{"compound": "Ga3Bi3Al2O12", "space_group": "R3, rhombohedral", "method": "DFT (PBEsol)", "remark": "doubtful: the cell and its end members may not have kept one structure", "alloy formation enthalpy from the R3 parent compounds Bi3AlO6 and Ga3AlO6 [meV per atom]": 45.05}
{"compound": "Ga5BiAl2O12", "space_group": "R3", "method": "DFT (PBEsol)", "remark": "doubtful: the cell and its end members may not have kept one structure", "alloy formation enthalpy from the R3 parent compounds Bi3AlO6 and Ga3AlO6 [meV per atom]": 60.92}